Q: What does MACE-MPA-0+D3(BJ) (machine-learned potential) give for AlPS4 (I222) (+1.6% biaxial strain in the (001) plane) (remark: doubtful: it relaxed to a cell whose proportions differ from the given one's by over 8%)?
A: The lowest ω_opt(Γ) (< 0 if imaginary) is 62.77 cm-1.

Q: What does GGA-PBE give for FeCoNi (P2/m) ([001] axis strained uniaxially by -0.8%)?
A: The mean density of states in a window of roughly ±0.2 eV centred on E_F is 0.820 states/eV per atom, the near-E_F spin polarization is -62.35 %, the largest on-site spin moment is 2.643 Bohr magnetons, the strain energy per atom is 0.747 meV atom⁻¹ and the uniaxial tensile stress (negative in compression) is -2.583 GPa.